DFT results

cesium pertechnetate [Pnma] by r²SCAN => calculated density 4.01 g/cc, energy relative to competing phases -156 meV atom⁻¹, cohesion energy 4.90 eV/atom